First-principles data

Compound  Space group  System  Functional  Remark  Surface energy [J/m²]
orthorhombic LiKO  #64  (001) slab, 12.8 Å film  DFT-LDA  doubtful: it includes the strain energy of another functional's geometry  0.97